{"formula": "Ti2N2BrCl", "sg": "Pmm2", "xc": "r2SCAN+rVV10", "distance between the nearest titanium and nitrogen atoms [Å]": 2.00, "distance between the nearest titanium and chlorine atoms [Å]": 2.46, "distance between the nearest titanium and bromine atoms [Å]": 2.58}
{"formula": "ScPaBr6", "sg": "C2/m", "xc": "r2SCAN+rVV10", "calculated direct gap E_g^dir [eV]": 0.35, "calculated electronic band gap E_g with SOC included [eV]": 0.40}
{"formula": "BiSbTe3", "sg": "R3m", "xc": "DFT-HSE06", "calculated band-gap energy [eV]": 0.64}
{"formula": "Ag2SnGeS4", "sg": "Pmn2_1", "xc": "DFT-r2SCAN", "shear modulus [GPa]": 14.2, "Young modulus [GPa]": 38.4, "transverse contraction ratio": 0.35, "mass per unit volume [g/cm^3]": 4.75, "bulk modulus under hydrostatic loading [GPa]": 41.4, "A^U": 2.7}
{"formula": "Li3Mg3In2", "sg": "R3m", "xc": "DFT-r2SCAN", "maximum ρλ over the transport axes [×10⁻¹⁶ Ω m²]": 20.1}
{"formula": "Ba2Au3In2", "sg": "C2/m", "xc": "DFT-r2SCAN", "density of states at the Fermi level with spin-orbit coupling [per eV per atom]": 0.42}
{"formula": "Y2Rh4ZnGa3", "sg": "P-4m2", "xc": "DFT-r2SCAN", "maximum ρλ over the transport axes [×10⁻¹⁶ Ω m²]": 25.9}
{"formula": "KAlGe2O6", "sg": "C2/c", "xc": "DFT-r2SCAN", "effective hole mass along a direction tilted 6° from the normal to the b–c plane [m_0]": 4.0, "m* of holes at 6° from the c-axis [m_0]": 10, "hole effective mass along the b axis [m_0]": 11}
{"formula": "Fr2BiCuBr6", "sg": "Fm-3m", "xc": "r2SCAN+rVV10", "V_zz at the Fr nucleus [×10²¹ V/m²]": 0.00, "V_zz at the Bi nucleus [×10²¹ V/m²]": 0.00, "V_zz at the Cu nucleus [×10²¹ V/m²]": 0.00, "V_zz at the Br nucleus [×10²¹ V/m²]": 29.8, "bromine electric field gradient (EFG) asymmetry parameter": 0.00, "Br quadrupolar coupling constant C_Q (absolute value) [MHz]": 222}
{"formula": "Y5Zr3Ni16As12", "sg": "P-62m", "xc": "DFT-r2SCAN", "V/N [Å³ per atom]": 15.1}
{"formula": "YPt5Sb", "sg": "P4/mmm", "xc": "DFT-r2SCAN", "Y 4d partial density of states at the Fermi level per eV per Y atom": 0.064, "Pt 5d partial density of states at the Fermi level per eV per Pt atom": 0.10, "Sb 5s partial density of states at the Fermi level per eV per Sb atom": 0.022, "Sb 5p partial density of states at the Fermi level per eV per Sb atom": 0.24}
{"formula": "K3NaOs2O8", "sg": "P-3m1", "xc": "DFT-HSE06", "maximum absolute local magnetic moment on Os (atomic-sphere integration) [Bohr magnetons]": 0.69, "maximum absolute local magnetic moment on O (atomic-sphere integration) [Bohr magnetons]": 0.18}